Computed values

[rev-vdW-DF2//r2SCAN+rVV10] ZnF2(110), reaction Zn(HCOO)2* → Zn vacancy + Zn(HCOO)2(g) at a top Zn atom (originally bonded to 5 F), 1.65 nm² cell (remark: not checked against measurements; a state may be metastable): desorption energy of the etch product = 3.28 eV
[RPBE//r2SCAN+rVV10] HfF4 (100), reaction HfBr3* + F* → Hf vacancy + HfFBr3(g) at a top Hf atom (originally bonded to 6 F), surface unit cell of 1.52 nm² (remark: not checked against measurements; a state may be metastable): desorption energy of the etch product = -0.59 eV
[rev-vdW-DF2//r2SCAN+rVV10] LaF3 (0001), reaction La(OiPr)2* + F* → La vacancy + LaF(OiPr)2(g) at a top La atom (originally bonded to 9 F), surface unit cell of 1.33 nm² (remark: not checked against measurements): desorption energy of the etch product = 5.75 eV
[rev-vdW-DF2//r2SCAN+rVV10] clean (10-10)-oriented slab of wurtzite ZnO, reaction Zn(CF3COO)2* + 2 H* (on O) → Zn vacancy holding 2 H + Zn(CF3COO)2(g) at a top Zn atom (originally bonded to 3 O), surface unit cell of 1.34 nm² (remark: not checked against measurements; a state may be metastable): desorption energy of the etch product = 3.57 eV